Calculations on strontium bismuth selenide (SrBi<sub>2</sub>Se<sub>4</sub>) in R-3m, No. 166 with GW (G0W0 from r²SCAN) yield a theoretical band gap of 1.35 eV. Calculations on Ba<sub>8</sub>H<sub>2</sub>As<sub>4</sub>O in I4/mmm, No. 139 with HSE yield a theoretical band gap of 1.22 eV. Calculations on Sr2TaIr4Ge3 in P-4m2 with r²SCAN yield a theoretical band gap of 0.00 eV. Calculations on thallium neptunium iodide (TlNpI<sub>6</sub>) in C2/m, No. 12 with r²SCAN+rVV10 yield a theoretical band gap of 0.31 eV. With HSE, we obtain for lead rhodium oxide (PbRh<sub>3</sub>O<sub>6</sub>) in Cmmm, No. 65 a theoretical band gap of 0.00 eV. Calculations on Ti<sub>2</sub>WRu intermetallic in P4/mmm, No. 123 with r²SCAN yield a theoretical band gap of 0.00 eV. Calculations on C<sub>9</sub>H<sub>4</sub>ClErN<sub>2</sub>O<sub>8</sub> in P-1, No. 2 with HSE (remark: 4f levels left out) yield a theoretical band gap of 3.89 eV. With GW (G0W0 from r²SCAN), we obtain for Pr2O2(CN2) in P-3m1 (remark: 4f levels left out) a theoretical band gap of 5.56 eV. With HSE, we obtain for LiRaRhF6 in P312 a theoretical band gap of 4.58 eV. With HSE, we obtain for C17H13NO3 in P-1 a theoretical band gap of 2.48 eV. Calculations on CmHTe in P-6m2, No. 187 with HSE yield a theoretical band gap of 2.19 eV. Calculations on zinc manganese oxide (ZnMn<sub>3</sub>O<sub>6</sub>) in P2<sub>1</sub>/c, No. 14 with HSE yield a theoretical band gap of 2.47 eV.